O1 Se1 Y1 (No. 64), same cell size and shape as YSO by HSE -> calculated Eg (direct) 2.362 eV
Mo1 O8 Si1 Y2 (No. 82) by DD-RSH-CAM -> calculated Eg (direct) 5.272 eV
Ba2 O4 Sn1 (No. 11), under 4 GPa by HSE -> calculated Eg (direct) 4.575 eV
Al3 As2 N1 (No. 119), +1.5% [110] uniaxial strain by mBEEF -> calculated Eg (direct) 0.743 eV